When As₂SO₂ in No. 5 is calculated with HSE06+D3(BJ), the calculated E_gap is 3.37 eV.
We ran r2SCAN+D3(BJ) on a Pt₅PdGe₂Si(010) slab in No. 38 (film 5.7 angstroms in thickness) and found that its WF is 5.12 eV.
We ran r2SCAN on Bi substituting for Se (site 1 of 3) in a sheet of Hf2PtS3Se3 (1 in 9) (remark: doubtful) and found that its net spin magnetization integrated over the cell is 0.333 Bohr magnetons and its maximum spin magnetic moment on a single atom is 0.099 Bohr magnetons.
When Sn substituting for Bi in BiSF in Pnma (1 in 8) is calculated with r2SCAN+D3(BJ), the cell parameter a is 6.645 Å, the b-axis lattice constant is 3.909 Å, the unit cell dimension c is 8.616 Å, the avg. dopant–NN distance (6 neighbors) is 2.513 Å and the ΔV_atom/V_atom is -0.312 %.